formula; space group; theory; remark; relative energy E_rel (reference: Fmm2 ordering) [meV atom⁻¹]
Ag2GeSiTe4; C2; MACE-MPA-0 (machine-learned potential); doubtful: a label or description may not fit the structure that was computed; 9.608
Cu₂HgSnS₂Se₂; Ama2; LDA; doubtful: it includes the strain energy of another functional's geometry; 12.81